Simulation summary

Task: estimate the DFT-r2SCAN result for LiMnAu in P4/nmm.
Answer: mean atomic volume 15.5 Å^3/atom

Task: estimate the r2SCAN+rVV10 result for CuScSrTe3 in Cmcm, orthorhombic.
Answer: B_0 47 GPa

Task: estimate the Meep, on r2SCAN result for CoRuSi2 in P4/mmm.
Answer: WGP extinction ratio at 193 nm 31.6 dB and wire-grid transmittance T at λ = 193 nm 24 %

Q: What does DFT-r2SCAN give for AuCa4Te3 in Pm-3m, cubic?
A: The elastic shear modulus is 12 GPa and the tensile modulus is 34 GPa.

Q: What does DFT-HSE06 give for AsCdGaTe in R3m, rhombohedral?
A: The magnetic moment per atom is 0.00 μ_B/atom.

Q: What does DFT-HSE06 give for Dy4Mg2ZrGeO12 in P-1 (remark: 4f levels left out)?
A: The theoretical minimum direct energy gap is 6.37 eV.

Q: What does DFT-r2SCAN give for OsRe8Ru in Amm2, orthorhombic (wavelength: 633, thickness: 10)?
A: The smallest principal value of ħω_p is 4.57 eV, the second-highest principal plasma energy divided by the highest is 0.78, the power reflection coefficient at 633 nm is 54 %, the plasmonic quality factor −ε_1/ε_2 at 633 nm is 0.00, the lightness in CIE L*a*b* colour space is 79 and the a* is 0.00.

Task: estimate the r2SCAN+rVV10 result for As4CsIn in C2, monoclinic.
Answer: mean atomic volume 32.3 Å^3/atom

Task: estimate the HSEsol result for O4VW in P-1, triclinic.
Answer: theoretical minimum direct energy gap 1.73 eV, density 8.00 g/cc and signed distance to the hull of all other phases (positive above) 45 meV/atom

Q: What does r2SCAN+rVV10 give for a (201)-oriented Cs2STe2 surface in Pnma, orthorhombic?
A: The surface formation energy is 0.23 J/m^2.

Q: What does DFT-r2SCAN give for a (111)-oriented Ag4AsPS6 surface in Cm, monoclinic?
A: The surface formation energy is 0.24 J/m^2.

Task: estimate the fully quasi-harmonic phonons in HSE06 (with r2SCAN's k-mesh correction) result for GeSi2N4 in P21/m.
Answer: directionally averaged coefficient of linear thermal expansion at room temperature from HSE06 within the full quasiharmonic approximation 1.1 ×10⁻⁶ K⁻¹

Task: estimate the DFT-r2SCAN result for the (104) surface of ZrNb7 in P4/mmm.
Answer: E_vac − E_F 4.51 eV

Task: estimate the a fit to the RPA's screening (on r2SCAN's bands) result for Hf2O3Se in P21, monoclinic.
Answer: inverse screening length μ 1.39 Å⁻¹

Task: estimate the r2SCAN+rVV10 result for S17TeZr6 in Pm, monoclinic.
Answer: B_0 40 GPa

Q: What does DFT-r2SCAN give for Ba4CaCo2N4 in P21/c, monoclinic (temperature: 300)?
A: The 4-phonon to total scattering rate ratio for heat-carrying modes (phonon BTE, r2SCAN, 300 K) is 9.4 % and the MFP below which phonons contribute 50% of κ_lat at room temperature (r²SCAN, BTE) is 40.3 nm.